HSE06 gives Mg replacing C (Mg$_{\mathrm{C}}$) in 3C-silicon carbide (charge +1, 1 unpaired electron, Mg relaxed off the site, like an interstitial beside a vacancy) (remark: rough, as its electronic state depends on the k-points) a distance from Mg to Si (the 4th nearest Si among the neighbors of Mg and of its starting site) of 2.98 Å and a stretching force constant between Mg and Si (the 4th nearest Si among the neighbors of Mg and of its starting site) of 0.7 eV/Å².